PBEsol+DMFT predicts that SrNi2Sb2 (I4/mmm) has a maximum dynamically screened moment of a d shell in the paramagnetic state of 0.052 Bohr magnetons, a largest equal-time local magnetic moment of any d shell of 0.923 Bohr magnetons and a quasiparticle mass enhancement factor m*/mb of 1.242.
PBEsol+DMFT predicts that VHfO₄ (C2/m) has a maximum dynamically screened moment of a d shell in the paramagnetic state of 1.005 Bohr magnetons and a largest equal-time local magnetic moment of any d shell of 1.564 Bohr magnetons.
PBEsol+DMFT predicts that NiTiO₃ (nickel titanate) (R32) ((0001)-plane biaxial strain: -4.5%) (remark: not the ground state) has a maximum dynamically screened moment of a d shell in the paramagnetic state of 1.818 Bohr magnetons and a largest equal-time local magnetic moment of any d shell of 1.876 Bohr magnetons.
PBEsol+DMFT predicts that Au₅Fe (Cmmm) (remark: not the ground state) has a maximum dynamically screened moment of a d shell in the paramagnetic state of 2.799 Bohr magnetons and a largest equal-time local magnetic moment of any d shell of 2.875 Bohr magnetons.
PBEsol+DMFT predicts that CrTa₂Ba₃O₉ (P3̄m1) (+2% [0001] uniaxial strain) has a maximum dynamically screened moment of a d shell in the paramagnetic state of 2.796 Bohr magnetons and a largest equal-time local magnetic moment of any d shell of 2.950 Bohr magnetons.
PBEsol+DMFT predicts that Y2CoRu2 (Immm) has a maximum dynamically screened moment of a d shell in the paramagnetic state of 1.010 Bohr magnetons, a largest equal-time local magnetic moment of any d shell of 1.653 Bohr magnetons and a quasiparticle mass enhancement factor m*/mb of 2.759.
PBEsol+DMFT predicts that AlVCo (I4mm) (in the CoFeAl lattice) has a maximum dynamically screened moment of a d shell in the paramagnetic state of 0.244 Bohr magnetons, a largest equal-time local magnetic moment of any d shell of 1.893 Bohr magnetons and a quasiparticle mass enhancement factor m*/mb of 1.384.
PBEsol+DMFT gives SnNi₇ (Fm3̄m) (pressurized to 1.5 GPa) a maximum dynamically screened moment of a d shell in the paramagnetic state of 0.292 Bohr magnetons, a largest equal-time local magnetic moment of any d shell of 1.050 Bohr magnetons and a quasiparticle mass enhancement factor m*/mb of 2.033.
PBEsol+DMFT gives Ni2AuSn (Ama2) (at 4 GPa) a maximum dynamically screened moment of a d shell in the paramagnetic state of 0.099 Bohr magnetons, a largest equal-time local magnetic moment of any d shell of 0.975 Bohr magnetons and a quasiparticle mass enhancement factor m*/mb of 1.469.
PBEsol+DMFT predicts that CoHgS₂ (P6₃/mmc) (in the AuCoS₂ lattice) has a maximum dynamically screened moment of a d shell in the paramagnetic state of 0.243 Bohr magnetons, a largest equal-time local magnetic moment of any d shell of 1.346 Bohr magnetons and a quasiparticle mass enhancement factor m*/mb of 1.294.
PBEsol+DMFT predicts that SnPtCo₂Ge (Amm2) (pressurized to 6 GPa) has a maximum dynamically screened moment of a d shell in the paramagnetic state of 0.740 Bohr magnetons, a largest equal-time local magnetic moment of any d shell of 1.535 Bohr magnetons and a quasiparticle mass enhancement factor m*/mb of 2.353.
PBEsol+DMFT gives Ni₂HfSi₂ (I4/mmm) (-0.5% [110] uniaxial strain) a maximum dynamically screened moment of a d shell in the paramagnetic state of 0.055 Bohr magnetons, a largest equal-time local magnetic moment of any d shell of 0.963 Bohr magnetons and a quasiparticle mass enhancement factor m*/mb of 1.138.
PBEsol+DMFT gives Fe₉PdPt₂ (P4/mmm) a maximum dynamically screened moment of a d shell in the paramagnetic state of 2.121 Bohr magnetons and a largest equal-time local magnetic moment of any d shell of 2.545 Bohr magnetons.
PBEsol+DMFT gives Ca2Mo2NO5 (P4/mmm) (on the lattice of Sr2Mo2NO5) a maximum dynamically screened moment of a d shell in the paramagnetic state of 0.220 Bohr magnetons, a largest equal-time local magnetic moment of any d shell of 1.672 Bohr magnetons and a quasiparticle mass enhancement factor m*/mb of 1.256.
PBEsol+DMFT gives MnFe5Pd2 (I4/mmm) a maximum dynamically screened moment of a d shell in the paramagnetic state of 3.390 Bohr magnetons and a largest equal-time local magnetic moment of any d shell of 3.588 Bohr magnetons.
PBEsol+DMFT predicts that MnBi2O6 (P-31m) (on the lattice of MgBi2O6) has a maximum dynamically screened moment of a d shell in the paramagnetic state of 3.158 Bohr magnetons and a largest equal-time local magnetic moment of any d shell of 3.380 Bohr magnetons.